Calculated properties

Cd3HgSeS3 [Pm]
functional: PW91
remark: doubtful: it includes the strain energy of another functional's geometry
enthalpy of mixing ΔH_mix from the Pm end members Cd3HgSe4 and Cd3HgS4: 8.803 meV/atom